Simulation summary

With r2SCAN molecular dynamics, we obtain for the recoil ejection of SiF from the surface of Si(100)-(2×1), with one H on each dimer atom, then modified (H replaced by F: 6.8 per nm²) (kick along the outward normal to the group SiF as a whole, which has 3 Si-Si bonds to the surface and whose Si lies 1.51 Å below the highest atom, 1.18 nm² cell at 0 K, one trajectory after a recoil of 8.461 eV) an E_kin,⊥(SiF) at t = 103.52 fs of 1.04 eV and an E_kin,⊥(SiF) at t = 129.67 fs of 0.82 eV.